{"formula": "orthorhombic Sb2Se3", "case": "Ti incorporated on the Sb sublattice (Ti_Sb) (3-fold site), 1/16 substitution", "xc": "rev-vdW-DF2", "total spin magnetic moment of the cell [μ_B]": 1, "maximum site-projected spin moment [μ_B]": 0.653}
{"formula": "stannite Cu2CdGeSe4", "sg": "I-42m", "case": "Sb substituting for Cd, 1 in 5", "xc": "DFT-PBEsol", "remark": "doubtful: the moment doesn't fit the electron count, so bands are partly filled on this k-mesh", "total spin magnetic moment of the cell [μ_B]": 0.880, "maximum site-projected spin moment [μ_B]": 0.151}
{"formula": "monoclinic ZnInF5", "sg": "C2/c", "case": "O incorporated on the F sublattice (O_F) (site 1 of 3), 1/20 substitution", "xc": "DFT-r2SCAN", "total spin magnetic moment of the cell [μ_B]": 1, "maximum site-projected spin moment [μ_B]": 0.846}
{"formula": "orthorhombic BaIn2S2Se2", "sg": "Cccm", "case": "As incorporated on the S sublattice (As_S), 1/8 substitution", "xc": "r2SCAN+D3(BJ)-ATM", "total spin magnetic moment of the cell [μ_B]": 1, "maximum site-projected spin moment [μ_B]": 0.477}
{"formula": "hexagonal CaLaPt4In2", "sg": "P-6m2", "case": "Fe incorporated on the Pt sublattice (Fe_Pt) (next to 3 Ca, 3 In, 1 La and 4 Pt), 1/16 substitution", "xc": "DFT-r2SCAN", "remark": "doubtful", "total spin magnetic moment of the cell [μ_B]": 2.285}
{"formula": "cubic LiScNiSi", "sg": "F-43m", "case": "neutral Li-on-Si antisite (Li_Si), calculated in a cell of 32 atoms", "xc": "DFT (LDA)", "total spin magnetic moment of the cell [μ_B]": 1.002, "maximum site-projected spin moment [μ_B]": 0.086}
{"formula": "monoclinic Ta2SnO6", "sg": "C2/c", "case": "Fe incorporated on the Ta sublattice (Fe_Ta), 1/8 substitution", "xc": "DFT-r2SCAN", "total spin magnetic moment of the cell [μ_B]": 3}
{"formula": "monoclinic H2Cu3O2F4", "sg": "P2_1/c", "case": "Cl incorporated on the O sublattice (Cl_O), 1/8 substitution", "xc": "DFT-r2SCAN", "remark": "not the ground state; doubtful", "total spin magnetic moment of the cell [μ_B]": 11}